Compound	Space group	System	Method	Remark	Result
Mn₃PtAs	P4̄m2, tetragonal	-	LDA	-	density of states within about 0.4 eV of the Fermi level 1.149 states/eV per atom; largest spin moment on one atom 2.439 μB
Mg₃Zr₂TiPd₆	Immm, orthorhombic	-	r²SCAN+SOC	-	density of states within about 0.4 eV of the Fermi level 0.667 states/eV per atom
CeCoGe₃	Fmm2, orthorhombic	-	r²SCAN	-	density of states within about 0.4 eV of the Fermi level 1.794 states/eV per atom
CuTi₂Sb₂P	Cm, monoclinic	-	r²SCAN	-	density of states within about 0.4 eV of the Fermi level 0.604 states/eV per atom; highest zone-centre vibration of the computed cell 284.4 cm⁻¹; energy of mixing from CuTi2Sb3 and CuTi2P3 in the P-4m2 structure 88.37 meV/atom
NiIr₃Co₄	C222, orthorhombic	-	r²SCAN+rVV10	-	density of states within about 0.4 eV of the Fermi level 0.974 states/eV per atom; spin polarisation near the Fermi level -28.21 %; largest spin moment on one atom 2.061 μB; energy of mixing from IrCo and NiCo in the I41/amd structure -3.083 meV/atom
V₂FeW	P4/mmm, tetragonal	-	OFR2	-	density of states within about 0.4 eV of the Fermi level 0.836 states/eV per atom; energy of mixing from VW and VFe in the Pm-3m structure 48.86 meV/atom
SiGe3S4	Cm	-	rVV10	-	density of states within about 0.4 eV of the Fermi level 0.083 states/eV per atom; shear modulus (Hill average) 19.11 GPa; Young's modulus (Hill average) 47.03 GPa; highest zone-centre vibration of the computed cell 490.9 cm⁻¹; energy of mixing from SiS and GeS in the Cmc21 structure 5.293 meV/atom; Poisson's ratio (Hill average) 0.231
Ca₂Ag₃In	Cm, monoclinic	-	HSE	-	density of states within about 0.4 eV of the Fermi level 0.434 states/eV per atom
ordered YSi₁.₅Ge₀.₅	C222₁, orthorhombic	-	r²SCAN	-	density of states within about 0.4 eV of the Fermi level 0.358 states/eV per atom; highest zone-centre vibration of the computed cell 422.9 cm⁻¹; energy of mixing from YSi2 and YGe2 in the I41/amd structure 15.29 meV/atom
LaYInAl	Imm2	-	GGA-PBEsol	-	density of states within about 0.4 eV of the Fermi level 0.548 states/eV per atom
Y₃LuAg₂O₄	Amm2, orthorhombic	-	GGA-PBEsol	-	density of states within about 0.4 eV of the Fermi level 0.200 states/eV per atom; shear modulus (Hill average) 36.67 GPa; Young's modulus (Hill average) 96.28 GPa; highest zone-centre vibration of the computed cell 598.5 cm⁻¹; energy of mixing from Y2AgO2 and Lu2AgO2 in the I4/mmm structure 1.702 meV/atom; Poisson's ratio (Hill average) 0.313
Rh₈CuAu	P4/m, tetragonal	-	r²SCAN	-	density of states within about 0.4 eV of the Fermi level 1.316 states/eV per atom; highest zone-centre vibration of the computed cell 233.3 cm⁻¹; energy of mixing from Rh4Cu and Rh4Au in the I4/m structure 0.118 meV/atom
BaO₄	C2/c, monoclinic	-	vdW-DF2	-	density of states within about 0.4 eV of the Fermi level 1.271 states/eV per atom
TiSe2	Pbcn	-1.6% biaxial strain in the (001) plane	vdW-DF-C09	doubtful	density of states within about 0.4 eV of the Fermi level 0.414 states/eV per atom
delta-MoN	P63mc	-	HSE	-	density of states within about 0.4 eV of the Fermi level 0.265 states/eV per atom
Ta3Te2	I4/mmm	-	vdW-DF3-opt2	-	density of states within about 0.4 eV of the Fermi level 0.545 states/eV per atom
Cu2NiI4	I-42m	-	r²SCAN	doubtful: the run may have ended in a false, metastable or unconverged electronic or spin state	density of states within about 0.4 eV of the Fermi level 0.539 states/eV per atom; highest zone-centre vibration of the computed cell 249.4 cm⁻¹; largest spin moment on one atom 1.201 μB
Al₂HfN₂	C2/m, monoclinic	-	r²SCAN+D3(BJ)	-	density of states within about 0.4 eV of the Fermi level 0.283 states/eV per atom
GdAg₂Si₂	I4/mmm, tetragonal	-	WC	-	density of states within about 0.4 eV of the Fermi level 0.566 states/eV per atom; largest spin moment on one atom 6.933 μB
CaHfZrIr₂	I4̄m2, tetragonal	-	r²SCAN+SOC	-	density of states within about 0.4 eV of the Fermi level 0.588 states/eV per atom; energy of mixing from CaHf2Ir2 and CaZr2Ir2 in the I4/mmm structure 1.447 meV/atom
Al2PN	P4/mmm	-	GGA-PBEsol	-	density of states within about 0.4 eV of the Fermi level 0.183 states/eV per atom; highest zone-centre vibration of the computed cell 544.3 cm⁻¹
Cu2AuSbSe4	I-42m	-	LAK	-	density of states within about 0.4 eV of the Fermi level 0.261 states/eV per atom
RuIr₃Ga₄	Im3̄m, cubic	-	LDA	-	density of states within about 0.4 eV of the Fermi level 0.200 states/eV per atom; shear modulus (Hill average) 101.2 GPa; Young's modulus (Hill average) 269.3 GPa; highest zone-centre vibration of the computed cell 255.6 cm⁻¹; energy of mixing from IrGa and RuGa in the Pm-3m structure -57.32 meV/atom; Poisson's ratio (Hill average) 0.330
Cd3HgO4	P2/m	-	r²SCAN+D3(BJ)	-	density of states within about 0.4 eV of the Fermi level 0.149 states/eV per atom; highest zone-centre vibration of the computed cell 412.3 cm⁻¹; energy of mixing from HgO and CdO in the Pnma structure 42.78 meV/atom
W₂InGaO₈	Imm2, orthorhombic	at a pressure of 6 GPa	WC	-	density of states within about 0.4 eV of the Fermi level 0.439 states/eV per atom
Au3C	R-3m	-	HSE	-	density of states within about 0.4 eV of the Fermi level 0.354 states/eV per atom; highest zone-centre vibration of the computed cell 572.1 cm⁻¹
ZrTiAu8	P4/m	-	HISS+SOC	-	density of states within about 0.4 eV of the Fermi level 0.325 states/eV per atom; energy of mixing from TiAu4 and ZrAu4 in the I4/m structure 1.965 meV/atom
ditin trisulfide	C2/m, monoclinic	-	LDA	-	density of states within about 0.4 eV of the Fermi level 0.355 states/eV per atom; highest zone-centre vibration of the computed cell 292.7 cm⁻¹
Nb₄Rh₄Bi₃Sb	P4̄3m, cubic	-	HSE	-	density of states within about 0.4 eV of the Fermi level 0.450 states/eV per atom; spin polarisation near the Fermi level 65.85 %; largest spin moment on one atom 1.672 μB; energy of mixing from NbRhSb and NbRhBi in the F-43m structure -19.23 meV/atom
BaNiSO	Cmcm, orthorhombic	-	r²SCAN	-	density of states within about 0.4 eV of the Fermi level 0.619 states/eV per atom; shear modulus (Hill average) 35.68 GPa; Young's modulus (Hill average) 91.46 GPa; highest zone-centre vibration of the computed cell 517.4 cm⁻¹; Poisson's ratio (Hill average) 0.281; longitudinal speed of sound in a polycrystal 4.623 km/s
Cs₂BiSbN₂	Cm, monoclinic	-	LDA	-	density of states within about 0.4 eV of the Fermi level 0.644 states/eV per atom
Ba4Mn4Sn3Ge	I4mm	-	GGA-PBEsol	not the ground state	density of states within about 0.4 eV of the Fermi level 0.845 states/eV per atom; spin polarisation near the Fermi level -25.35 %; shear modulus (Hill average) 18.80 GPa; Young's modulus (Hill average) 47.29 GPa; elastic constant C11 67.57 GPa; elastic constant C12 19.78 GPa